Calculated properties

r²SCAN gives the (010) surface plane of demicheleite-(I) (BiSI) (space group Pnma, orthorhombic) (4.2 Å thick film) a surface energy per unit area of 0.18 J/m². Tersoff (force field) gives the (11-20) surface of Si3C (space group R3m) (9.9 Å film) a surface energy per unit area of 0.85 J/m². PET-MAD-S 1.6+D3(BJ) (machine-learned potential) gives Al1 N2 Y1(11-20) (space group P3m1, trigonal) (6.9 Å thick film) a surface energy per unit area of 1.12 J/m². r²SCAN gives the (001) surface of karrooite (MgTi2O5) (space group Cmcm) (10.0 Å film) a surface energy per unit area of 1.41 J/m². PBE gives gamma-TiCu(001) (11.7 Å thick film) (remark: doubtful: it includes the strain energy of another functional's geometry) a surface energy per unit area of 2.50 J/m². PW91 gives rhombohedral LaOF(0001) (6.7 Å thick film) (remark: doubtful: it includes the strain energy of another functional's geometry) a surface energy per unit area of 0.78 J/m². PBEsol gives β-tin Si(001) (4.0 Å thick film) (remark: doubtful: it includes the strain energy of another functional's geometry) a surface energy per unit area of 1.06 J/m². Experiment gives Si (Fd-3m) a surface energy of 1.23 J/m² ({111} implied). PBEsol gives Ca2 Ge1 Si1 Sr2(100) (space group Pmn2_1, orthorhombic) (9.8 Å thick film) a surface energy per unit area of 0.78 J/m². PET-MAD-S 1.6 (machine-learned potential) gives Au2 Bi1 In1(11-20) (space group P-6m2, hexagonal) (6.6 Å thick film) a surface energy per unit area of 0.64 J/m². PET-OMat-S (machine-learned potential) gives A-Ce2O3(0001) (5.9 Å thick film) a surface energy per unit area of 0.62 J/m². MACE-MPA-0 (machine-learned potential) gives Co1 Fe1(010) (space group Cmmm, orthorhombic) (10.0 Å thick film) a surface energy per unit area of 2.35 J/m². PBEsol predicts that triclinic RuP4(010) (13.2 Å thick film) (remark: doubtful: it includes the strain energy of another functional's geometry) has a surface energy per unit area of 1.85 J/m².